First-principles data

LiF(001) covered by Sn(100) / r2SCAN+rVV10 with HSE06 band edges / Schottky barrier height for electrons 6.26 eV
LaScO₃(100) covered by Ru(0001) / r2SCAN+rVV10 with HSE06 band edges / Schottky barrier height for electrons 2.43 eV
Al(001) contact on Ge(001) with interfacial Ge replaced by C, sheet concentration of 1.55×10¹⁴ atoms/cm² / r2SCAN (remark: another sort of site lies lower; the Fermi level reaches a band edge; an idealized interface; this method failed its lab check) / electron barrier height 0.31 eV / hole Schottky barrier height 0.04 eV
Ir(111) on La2SiO5(100) (X1 oxyorthosilicate structure) / r2SCAN+rVV10 with HSE06 band edges / Schottky barrier height for electrons 3.54 eV
Ir(111) [Fm3̄m] on a Sr₃SiO(100) [Pnma] substrate / r2SCAN+rVV10 with HSE06 band edges (remark: this method failed a lab check: a barrier's change between two metals on one substrate) / Schottky barrier height for electrons 0.74 eV / Schottky barrier height for holes -0.06 eV
Cr₃C₂(001) [Pnma] on an AlSb(100) [F4̄3m] substrate / r2SCAN+rVV10 with HSE06 band edges (remark: this method failed a lab check: a barrier's change between two metals on one substrate) / Schottky barrier height for electrons 0.79 eV / Schottky barrier height for holes 0.77 eV
3C-SiC(110) contacted by PdSn₃ / r2SCAN with HSE06 band edges (remark: this method failed its lab check) / Schottky barrier height for electrons 0.70 eV / Schottky barrier height for holes 1.52 eV
InGaAs₂(001) contacted by Nb / r2SCAN with HSE06 band edges (remark: this method failed a lab check: a barrier's change between two contacts on one III–V crystal; this method failed a lab check: a barrier's change between two nitrides or other such compounds on Si or Ge) / Schottky barrier height for electrons -0.02 eV / Schottky barrier height for holes 0.54 eV
ScAl₃(100) [Pm3̄m] on a ScPtSb(100) [F4̄3m] substrate / r2SCAN+rVV10 with HSE06 band edges (remark: this method failed a lab check: a barrier's change between two metals on one substrate) / Schottky barrier height for electrons 0.91 eV / Schottky barrier height for holes -0.13 eV
AlN(101̄0) contacted by SnP₃ / r2SCAN with HSE06 band edges (remark: this method failed its lab check) / Schottky barrier height for electrons 2.47 eV / Schottky barrier height for holes 3.14 eV
Cl as an interstitial at the interface of NiSi2(111) on Si(111), type A, 1.95×10¹⁴ per cm² / HSE06 (remark: another sort of site lies lower; an idealized interface; the same calculation in r2SCAN failed its lab check) / electron barrier height 0.72 eV / hole Schottky barrier height 0.43 eV
AlF₃(011̄2) covered by CoAl(110) / r2SCAN+rVV10 with HSE06 band edges / Schottky barrier height for electrons 2.25 eV